Task: estimate the r2SCAN-D4/SMD//B3LYP-D4 with no outer waters result for Cl⁻ coordination to aqueous [MoCl5(H2O)]⁻ that releases H2O and forms [MoCl6]²⁻ (remark: the same calculation in ωB97M-V/SMD missed its lab check; the method's mean absolute error on like measurements is 8.8 log units; a species may have a lower form).
Answer: log₁₀ K_bind (25 °C) 4.7

Q: What does r2SCAN on HSE06 geometries give for O on N's site next to interstitial O in β-Si3N4 [P63/m] (charge 0, spin 1/2, on the N site with 3 Si at a mean 1.73 Å, about Cs symmetry, nucleus: N with 3 Si at 1.71 to 1.74 Å, 2.58 Å from the atom with the most spin) (remark: in a test radical the isotropic part was over 25% off the all-electron value)?
A: The isotropic hyperfine parameter A_iso of ¹⁴N is 1.75 MHz and the ¹⁴N dipolar HFCC A_dip (A∥ = A_iso + 2A_dip) is 2.87 MHz.

Task: estimate the ωB97M-V//ωB97X-D3(BJ) result for the gas-phase dissociative electron attachment e⁻ + CoCp(CO) → CoCp⁻ + CO (remark: not checked against measurements; a structure keeps a stray imaginary mode).
Answer: thermochemical threshold at 0 K 1.09 eV

Task: estimate the PBEsol on r2SCAN+rVV10 geometries result for an unsupported 8-cation-layer (101) slab cleaved from ferroelectric o-Hf0.5Zr0.5O2 (Pca21) (polar along c, Hf and Zr ordered in alternate layers, positive face carrying 1 extra OH⁻ and negative face 1 extra H⁺ per 37 Å²) (remark: not checked against measurements).
Answer: surface energy (mean of both faces, relative to the crystal and free H2O at 0 K) 1.19 J m⁻², E_form from bulk monoclinic P21/c and free molecular H2O at 0 K 397.4 meV per cation, total energy of the corresponding bulk phase relative to the bulk m-phase (P21/c) 55.2 meV per cation and reaction energy ΔE per +/− charge pair deposited on the surfaces of the adsorbate-free slab, with H2O as reactant (negative if downhill) -2.941 eV

Q: What does transition-state theory on r2SCAN+rVV10 give for the etch step (*Ge)(*GeH)2GeH + HF(g) → (*Ge)(*GeH)2GeF + H2(g) (HF replacing H) on Ge(110):H (1 H per top Ge) (simulation box with 1.36 nm² in-plane area) (remark: this method missed its lab check on barriers)?
A: The base-10 logarithm of the reaction rate in s⁻¹ per unoccupied site, starting from the gaseous reactant at 1 Torr and 25 °C is -16.6, the base-10 logarithm of the reaction rate in s⁻¹ per unoccupied site, starting from the gaseous reactant at 1 Torr and 250 °C is -8.0, the base-10 logarithm of the reaction rate in s⁻¹ per unoccupied site, starting from the gaseous reactant at 1 Torr and 600 °C is -3.3 and the decadic logarithm of the barrier-crossing rate constant in s⁻¹ from the adsorbed state at 25 °C is -10.3.

Task: estimate the ωB97M-V//ωB97X-D3(BJ) result for gaseous Zr(NEt2) (name: (diethylamido)zirconium) (remark: a ground state's spin is unsure).
Answer: ground state multiplicity M 2

Q: What does RPBE + transition-state theory with r2SCAN vibrations give for a surface Al vacancy on Al/Ni-terminated NiAl(110) (CsCl structure) (bulk-terminated surface) (remark: the same calculation in r2SCAN missed its lab check on pure metals' adatoms)?
A: The log10 of the defect diffusivity along [001] in cm²/s at 300 °C is -11.2, the log10 of the surface-layer thickness–diffusivity product for mass transport (δD, cm^3 s^-1), 100 °C, along [001], at exact stoichiometry is -42.6, the log10 of the surface-layer thickness–diffusivity product for mass transport (δD, cm^3 s^-1), 300 °C, along [001], at exact stoichiometry is -31.2 and the log10 of the surface-layer thickness–diffusivity product for mass transport (δD, cm^3 s^-1), 400 °C, along [001], at exact stoichiometry is -28.1.

Task: estimate the RPBE on rescaled r2SCAN geometries result for a free-standing (001) slab, 1.77 nm thick, of NbAs (niobium monoarsenide) [I41md] (asymmetric slab of 12 atomic layers, ordered H adlayer (8.3 atoms/nm²) on the Nb-terminated top surface) (remark: this method missed its lab check on elements' work functions).
Answer: work function Φ averaged over both faces 4.99 eV

Task: estimate the RPBE//rev-vdW-DF2 result for the reaction MoO2(acac)2(g) + 7/4 CO(g) → Mo(s) + 7/4 CH3CHCHC(CH3)O(g) + 3 CO2(g) (acac: acetylacetonate) (remark: this method missed its lab check, putting depositions too far uphill).
Answer: electronic energy of reaction -0.53 eV, ΔG_rxn (200 °C, each gas at 1 bar) -2.00 eV, ΔG_rxn (300 °C, each gas at 1 bar) -2.31 eV and ΔG_rxn (400 °C, each gas at 1 bar) -2.60 eV

Q: What does PBE0-D3(BJ)//ωB97X-D3(BJ) give for the gas-phase dissociation SiH2(NEt2)2 → SiH2(NEt2) + NEt2 (remark: not checked against measurements)?
A: The dissociation energy at 0 K is 3.72 eV.

Task: estimate the transition-state theory on optB88-vdW//r2SCAN+rVV10 result for the reaction OctPO3H2 → C8H18O3P* + H* (by O-H scission; OctPO3H2 = octylphosphonic acid) on amorphous Al2O3 with 7.2 OH per nm² (2.22 nm² cell, gas at 10 Pa) (remark: r2SCAN+rVV10 missed its lab check on sticking probabilities; includes a surface proton's move; one patch of a glass that a learned potential made; other bonds change too; the product can fall back, so it assumes a further step that takes 1 s; the slab has a lower form).
Answer: log10(r_net / s⁻¹) per site at 150 °C, competing reactions neglected -1.4, log10(r_net / s⁻¹) per site at 250 °C, competing reactions neglected -1.0, log10(r_net / s⁻¹) per site at 350 °C, competing reactions neglected -0.7 and log10(r_net / s⁻¹) per site at 450 °C, competing reactions neglected -0.5

Task: estimate the ωB97M-V//ωB97X-D3(BJ) result for the gas-phase dissociation InMe2(NEt2)⁺ → InMe2⁺ + NEt2 (remark: not checked against measurements).
Answer: energy change on dissociation at 0 K 1.74 eV

Task: estimate the r²SCAN result for an O atom (neighbours Ga at 1.90 Å (which has 5 O), Ga at 1.91 Å (5 O), Ga at 1.92 Å (4 O), Ga at 2.35 Å (6 O); 2.89 Å from the defect) at an O vacancy (charge +1; the missing O was bonded to 3 Ga; nearest metals Ga at 1.7 Å, Ga at 1.9 Å, Ga at 2.0 Å, Ga at 3.1 Å and Ga at 3.4 Å) in a-Ga2O3 (remark: not checked against measurements; a learned potential made the glass; this form is never the stable one in HSE06).
Answer: isotropic component of the ¹⁷O hyperfine tensor -43.0 MHz, principal ¹⁷O HFCC (smallest in magnitude) -33.1 MHz, intermediate-magnitude principal value of the ¹⁷O hyperfine tensor -33.1 MHz and ¹⁷O hyperfine coupling Azz (largest-magnitude principal value) -62.8 MHz

Q: What does PBEsol give for the band of the N-C stretch of CH3 bonded to N (mixed with the C-C stretch of CH3 bonded to C; 2 modes per cell) at the reacting site after the step Si-H* + Hf(NEtMe)4 → Si-Hf(NEtMe)3* + HNEtMe on H-terminated Si(100)-(2×1) (one H per dimer atom) (computational cell 1.2 nm² in area) (remark: the product may have lower forms)?
A: The ω_harm (intensity-weighted mean) is 974 cm^-1.

Q: What does optB88-vdW//rev-vdW-DF2 give for CHCHCHCCH(ads) on IrSi(011) (b < a < c setting) with outermost Si layer (remark: the same calculation in rev-vdW-DF2 missed its lab check)?
A: The E_f (vs. CH4(g), H2(g)) is 5.79 eV.

Q: What does r2SCAN+rVV10 give for an isolated Mo adatom on Ru(0001) under 3% biaxial tensile strain (remark: this method missed its lab check on metal adatoms)?
A: The E_ads (vs. isolated atom, negative = bound) is -5.286 eV.

Task: estimate the r²SCAN result for Rh on C's site in 3C-SiC [F-43m] (charge +1).
Answer: interatomic separation r(Rh-Si) for the 4 Si atoms closest to Rh 2.18 Å and harmonic rhodium–silicon stretch constant for the 4 closest silicon atoms 17.1 eV/Å²

Task: estimate the HSE06 ΔSCF on r2SCAN+rVV10 geometries result for a C atom (bonded to 3 H and C; one of 2 alike) of intact adsorbed iPrOH on bare AlN(10-10) (coverage 1.08 per nm²) (remark: not checked against measurements; at best metastable, as a reacted form is lower).
Answer: core-level C 1s binding-energy shift (relative to C bonded to 3 H and C in gaseous iPrOH) -0.15 eV

Q: What does LAK on r2SCAN geometries give for an O atom (neighbours In at 2.01 Å (which has 4 O), In at 2.13 Å (6 O), In at 2.23 Å (6 O); 2.6 Å from the defect) at an O vacancy (charge +1; the missing O was bonded to 4 In; nearest metals In at 2.2 Å, In at 2.3 Å, In at 2.3 Å, In at 2.4 Å and In at 3.6 Å) in indium gallium oxide (amorphous, 3 In per 1 Ga) (remark: not checked against measurements; a learned potential made the glass; it may ionize in a larger cell; this form is never the stable one in HSE06)?
A: The isotropic component of the ¹⁷O hyperfine tensor is -42.2 MHz, the principal ¹⁷O HFCC (smallest in magnitude) is -34.3 MHz, the intermediate-magnitude principal value of the ¹⁷O hyperfine tensor is -34.8 MHz and the ¹⁷O hyperfine coupling Azz (largest-magnitude principal value) is -57.4 MHz.

Q: What does r2SCAN on HSE06 geometries give for Pt replacing Ga (Pt_Ga) in InGaZnO4 (indium gallium zinc oxide) [P2/m] (Ga and Zn ordered in rows, charge 0, spin 1/2, about Cs symmetry, nucleus: O with 1 Ga at 1.83 Å, 1 Zn at 2.01 Å and 1 Pt at 2.02 Å, 2.02 Å from the atom with the most spin, mean of 2 alike) (remark: in a test radical the isotropic part was over 25% off the all-electron value)?
A: The a_iso(¹⁷O) is -8.05 MHz and the ¹⁷O dipolar hyperfine coupling T (A∥ = a_iso + 2T) is -7.96 MHz.

Task: estimate the r2SCAN+rVV10 result for the ligand transfer F* + BBr3 → Br* + BFBr2, which hands Br to a top Si atom (originally bonded to 3 O and 1 F) on (101) surface of α-cristobalite SiO2 with 4.9 F/nm² (periodic surface cell, 1.63 nm² in area).
Answer: bromine-silicon distance in the transition-state geometry, for the bond that forms 2.48 Å, boron-fluorine distance in the transition-state geometry, for the bond that forms 1.50 Å, boron-bromine distance in the transition-state geometry, for the bond that breaks 2.14 Å, fluorine-silicon distance in the transition-state geometry, for the bond that breaks 1.90 Å and lower bound on the imaginary frequency of the transition state 87 cm^-1

Task: estimate the scalar-relativistic Hartree-Fock result for the F + W system (two neutral atoms in free space) (classical trajectories on the repulsive branch of the lowest potential curve found, at the stated c.m. energy) (remark: not checked against measurements).
Answer: transport cross-section σtr at E = 100 eV 2.97 Å², transport cross-section σtr at E = 300 eV 1.83 Å², transport cross-section σtr at E = 1000 eV 0.973 Å² and transport cross-section σtr at E = 3000 eV 0.480 Å²

Task: estimate the r2SCAN+rVV10 result for zinc blende Al0.67Sc0.33N with Gd on 16.7% of the cation sites (stress-free, one quasi-random Al24Sc16Gd8N48 cell) (remark: not checked against measurements).
Answer: lattice parameter a 4.684 Å

Task: estimate the r2SCAN+rVV10+SOC result for intralayer interstitial Cr in free-standing monolayer MoSe2 (2H phase) (remark: the same atoms are lower as another defect; such values missed their lab check).
Answer: ε(2+/+) − Ev -0.33 eV, Ec − ε(2+/+) 1.79 eV, defect level ε(+2/+1) with respect to the vacuum level -5.81 eV, ε(+/0) − Ev 0.54 eV, Ec − ε(+/0) 0.93 eV and defect level ε(+1/0) with respect to the vacuum level -4.94 eV

Task: estimate the PBE0-D3(BJ) result for gaseous ScCp2(OtBu).
Answer: magnitude of the dipole moment 0.18 D, HOMO eigenvalue -5.97 eV, theoretical HOMO-LUMO separation 4.72 eV, zero-point vibrational energy 770.9 kJ mol⁻¹, standard absolute molar entropy, 298 K 550 J/(mol K) and harmonic frequency of the strongest IR band 1246 cm^-1

Q: What does rev-vdW-DF2 give for the reaction CH* → C* + H* on Si-terminated hexagonal MoSi2(10-11) (remark: not checked against measurements)?
A: The surface reaction energy ΔE, each adsorbate in its own cell is 0.16 eV.

Q: What does ωB97M-V//ωB97X-D3(BJ) give for the breakup of the free negative ion InCl2(AsH3)⁻ into InCl(AsH3) and Cl⁻ fragments (remark: not checked against measurements)?
A: The energy change on dissociation at 0 K is 1.64 eV.

Q: What does r2SCAN ΔSCF on r2SCAN+rVV10 geometries give for an F atom (bonded to 2 Zr of the surface) of reacted ClF3 (split into ClF (on O and Zr) and 2 × F (on Zr)) on clean (-111) face of ZrO2 in the monoclinic phase (θ = 0.75 nm⁻²) (remark: not checked against measurements; other products may be lower)?
A: The F 1s BE shift (ref. average of the inequivalent Cl-bonded F atoms in ClF3 gas) is -3.54 eV, the initial-state part of the F 1s shift (relative to F bonded to Cl in gaseous ClF3, the mean over its unlike such atoms) is -2.20 eV and the final-state (screening) part of the F 1s shift (relative to F bonded to Cl in gaseous ClF3, the mean over its unlike such atoms) is -1.34 eV.

Q: What does scalar-relativistic ωB97M-V give for the As + Hf system (two neutral atoms in free space) (lowest-energy electronic solution found, head-on encounter, energy as ECM) (remark: not checked against measurements)?
A: The distance of closest approach at 300 eV is 0.895 Å, the distance of closest approach at 1000 eV is 0.666 Å and the distance of closest approach at 3000 eV is 0.490 Å.

Task: estimate the scalar-relativistic r2SCAN result for the Kr + Tc system (two neutral atoms in free space) (in the lowest electronic state located).
Answer: energy of the next electron configuration found above the lowest at 0.3 Å separation 0.81 eV, energy of the next electron configuration found above the lowest at 0.5 Å separation 0.20 eV, energy of the next electron configuration found above the lowest at 0.7 Å separation 0.83 eV, energy of the next electron configuration found above the lowest at 0.8 Å separation 0.01 eV, energy of the next electron configuration found above the lowest at 0.9 Å separation 0.15 eV and energy of the next electron configuration found above the lowest at 1 Å separation 0.16 eV

Q: What does r2SCAN+rVV10 give for a shorted capacitor of wurtzite Al0.67Sc0.33N (0001) between Ta-ended TaN(111) electrodes (8 cation planes thick, ordered alloy with zigzag chains of the rarer cation, rock-salt TaN strained to fit the film, abrupt single-domain model, at the interface that the polarization points away from) (remark: not checked against measurements; the electrode is strained by up to 5.4%)?
A: The areal density of Sc(film)–Ta(electrode) contacts is 10.9 per nm², the minimum Sc(film)–Ta(electrode) interatomic distance d_min is 3.06 Å and the interatomic distance averaged over Sc(film)···Ta(electrode) contacts is 3.12 Å.

Task: estimate the PBEsol result for wurtzite-structure GaN containing 12.5 at.% strontium and 12.5 at.% titanium relative to total cations (fully relaxed Ga36Sr6Ti6N48 supercell, one special quasi-random structure) (remark: not checked against measurements).
Answer: electromechanical coupling coefficient k_t² 2.3 %